{"compound": "MgIr6Si4", "space_group": "P-6m2", "method": "r²SCAN", "D_calc [g/cm³]": 13.56, "formation energy ΔE_cp relative to the most competing phases [meV/atom]": 9, "cohesive energy E_c [eV atom⁻¹]": 6.42, "electronic density of states at the Fermi level N(E_F) [per eV per atom]": 0.28}
{"compound": "TmPt2Si", "space_group": "Pnma", "method": "r²SCAN", "D_calc [g/cm³]": 14.36, "formation energy ΔE_cp relative to the most competing phases [meV/atom]": -14, "electronic density of states at the Fermi level N(E_F) [per eV per atom]": 0.35}
{"compound": "ZnInGaO4", "space_group": "R3m", "method": "r²SCAN", "D_calc [g/cm³]": 6.40, "formation energy ΔE_cp relative to the most competing phases [meV/atom]": 22, "cohesive energy E_c [eV atom⁻¹]": 4.46, "observed": "ZnInGaO4 (amorphous): density = 5.9 g/cm³ (film, X-ray reflectivity)"}
{"compound": "ThFe5", "space_group": "P6/mmm", "method": "r²SCAN", "D_calc [g/cm³]": 9.27, "formation energy ΔE_cp relative to the most competing phases [meV/atom]": 17, "cohesive energy E_c [eV atom⁻¹]": 4.86, "electronic density of states at the Fermi level N(E_F) [per eV per atom]": 0.70}
{"compound": "ScZn2Ge2", "space_group": "P-3m1", "method": "r²SCAN", "D_calc [g/cm³]": 5.74, "formation energy ΔE_cp relative to the most competing phases [meV/atom]": 41, "cohesive energy E_c [eV atom⁻¹]": 3.28, "electronic density of states at the Fermi level N(E_F) [per eV per atom]": 0.31}
{"compound": "RbBeBr3", "space_group": "C2/m", "method": "r2SCAN+rVV10", "D_calc [g/cm³]": 3.77, "formation energy ΔE_cp relative to the most competing phases [meV/atom]": -4, "cohesive energy E_c [eV atom⁻¹]": 3.37}
{"compound": "BaCdCl4", "space_group": "I4_1/a", "method": "r2SCAN+rVV10", "D_calc [g/cm³]": 3.70, "formation energy ΔE_cp relative to the most competing phases [meV/atom]": 34, "cohesive energy E_c [eV atom⁻¹]": 3.66}
{"compound": "Rb2CdO2", "space_group": "Pbcn", "method": "r²SCAN", "D_calc [g/cm³]": 4.94, "formation energy ΔE_cp relative to the most competing phases [meV/atom]": -23, "cohesive energy E_c [eV atom⁻¹]": 2.90}
{"compound": "Fe6AlGe", "space_group": "P4/mmm", "method": "r²SCAN", "D_calc [g/cm³]": 7.87, "cohesive energy E_c [eV atom⁻¹]": 4.46}
{"compound": "GeSi2Se6", "space_group": "Ibam", "method": "r2SCAN+rVV10", "D_calc [g/cm³]": 3.92, "formation energy ΔE_cp relative to the most competing phases [meV/atom]": 26, "cohesive energy E_c [eV atom⁻¹]": 3.73}
{"compound": "HoAg8Al7O16", "space_group": "P-3m1", "method": "r2SCANh", "D_calc [g/cm³]": 6.61, "formation energy ΔE_cp relative to the most competing phases [meV/atom]": 73}
{"compound": "CuSbS3", "space_group": "P2_1/c", "method": "r2SCAN+rVV10", "D_calc [g/cm³]": 4.06, "formation energy ΔE_cp relative to the most competing phases [meV/atom]": 152, "cohesive energy E_c [eV atom⁻¹]": 3.37}
{"compound": "HgInPSe", "space_group": "R3m", "method": "r2SCAN+rVV10", "D_calc [g/cm³]": 6.54, "formation energy ΔE_cp relative to the most competing phases [meV/atom]": 29, "cohesive energy E_c [eV atom⁻¹]": 2.71}
{"compound": "Sn6SiO8", "space_group": "P21", "method": "r²SCAN", "D_calc [g/cm³]": 5.06, "formation energy ΔE_cp relative to the most competing phases [meV/atom]": 38, "cohesive energy E_c [eV atom⁻¹]": 4.82}
{"compound": "NaSr2IrO6", "space_group": "P2_1/c", "method": "r²SCAN", "D_calc [g/cm³]": 6.02, "formation energy ΔE_cp relative to the most competing phases [meV/atom]": -13, "cohesive energy E_c [eV atom⁻¹]": 4.84}
{"compound": "Y2Hf2O5Se2", "space_group": "I4/mmm", "method": "r2SCAN+rVV10", "D_calc [g/cm³]": 6.83, "formation energy ΔE_cp relative to the most competing phases [meV/atom]": 44, "cohesive energy E_c [eV atom⁻¹]": 7.14}
{"compound": "CuCrAs2S6", "space_group": "C2", "method": "r2SCAN+rVV10", "D_calc [g/cm³]": 3.80, "formation energy ΔE_cp relative to the most competing phases [meV/atom]": 158, "cohesive energy E_c [eV atom⁻¹]": 3.53}
{"compound": "cristobalite-like GeSe2", "space_group": "I-42d", "method": "r2SCAN+rVV10", "D_calc [g/cm³]": 4.73, "formation energy ΔE_cp relative to the most competing phases [meV/atom]": -34, "cohesive energy E_c [eV atom⁻¹]": 3.46, "observed": "GeSe2 (amorphous): density = 4.22 g/cm³; GeSe2 (phase not stated): cohesive energy = 3.14 eV per atom (heats of formation)"}
{"compound": "SrZrO3", "space_group": "Pnma", "method": "r²SCAN", "D_calc [g/cm³]": 5.43, "formation energy ΔE_cp relative to the most competing phases [meV/atom]": -38, "cohesive energy E_c [eV atom⁻¹]": 6.78, "observed": "density = 5.48 g/cm³"}
{"compound": "LaNdZr2O7", "space_group": "Imma", "method": "r²SCAN", "D_calc [g/cm³]": 6.16}
{"compound": "Li2HfO3", "space_group": "Cmmm", "method": "r²SCAN", "D_calc [g/cm³]": 6.30, "formation energy ΔE_cp relative to the most competing phases [meV/atom]": -20, "cohesive energy E_c [eV atom⁻¹]": 6.01, "observed": "Li2HfO3 (Cc): density = 6.54 g/cm³ (directly measured, not X-ray density)"}
{"compound": "ordered Mg0.2Hg0.4Cd0.4Te", "space_group": "I-4m2", "method": "r2SCAN+rVV10", "D_calc [g/cm³]": 6.22, "formation energy ΔE_cp relative to the most competing phases [meV/atom]": 4, "cohesive energy E_c [eV atom⁻¹]": 2.32}
{"compound": "In7OsV8O32", "space_group": "C2/m", "method": "r²SCAN", "D_calc [g/cm³]": 4.94, "formation energy ΔE_cp relative to the most competing phases [meV/atom]": 19, "cohesive energy E_c [eV atom⁻¹]": 5.40}
{"compound": "Co5Al4Si", "space_group": "P4/mmm", "method": "r²SCAN", "D_calc [g/cm³]": 6.44, "formation energy ΔE_cp relative to the most competing phases [meV/atom]": 15, "cohesive energy E_c [eV atom⁻¹]": 4.78, "electronic density of states at the Fermi level N(E_F) [per eV per atom]": 0.31}